Computed values

r²SCAN predicts that Zr2CoPtSi2 in C2/m has an average distance from the Pt site to its 10 nearest neighbors of 2.723 Å.